Na2Ba2UO2S4 (P-1), +3% biaxial strain in the (001) plane | DD-r²SCANH | calculated E_gap: 3.23 eV
TaCu3 (Pmmn) | DFT-LDA | calculated E_gap: 0.00 eV